* Ti16MnC8As7 (P-6m2): r2SCAN meta-GGA E_f -0.93 eV per atom
* rhombohedral Sb2SiTe4 (R-3m, no. 166): r2SCAN meta-GGA E_f -0.01 eV per atom
* β-O3PbTe: r²SCAN+rVV10 E_f -1.28 eV per atom
* ferroelectric Al2BaO4: r2SCAN meta-GGA E_f -3.33 eV per atom [lab value: Al2BaO4 (hexagonal, P63): formation enthalpy -2324.2 kJ/mol (298 K)]
* Rh3Bi2Se2 (C2/m): r2SCAN meta-GGA E_f -0.37 eV per atom
* V2Al5Ge5 (Cmcm): GGA-PBEsol E_f -0.19 eV per atom
* monoclinic O32Se15Sn (Cm, no. 8): HSE06+D3 E_f -0.68 eV per atom
* tetragonal CuGe2Hf (P4/nmm, no. 129): r²SCAN+rVV10 E_f -0.44 eV per atom
* hexagonal ScZr3 (P63/mmc, no. 194): r²SCAN+rVV10 E_f -0.01 eV per atom
* brownmillerite-type Ca2Co2O5 (Pbcm, no. 57): r²SCAN+U E_f -2.12 eV per atom
* cubic SZn2Zr4 (Fd-3m, no. 227): r2SCAN meta-GGA E_f -0.69 eV per atom
* monoclinic O4PRbZn (P21, no. 4): r2SCAN meta-GGA E_f -2.31 eV per atom
* Pd3S4 (R-3m): vdW-DF-cx E_f -0.24 eV per atom
* B2 MnV, no spin: r2SCAN meta-GGA E_f -0.14 eV per atom
* monoclinic Cu2Y5 (C2/c, no. 15): r2SCAN meta-GGA E_f -0.12 eV per atom
* monoclinic Ga2OY6 (P21/c, no. 14): r2SCAN meta-GGA E_f -1.03 eV per atom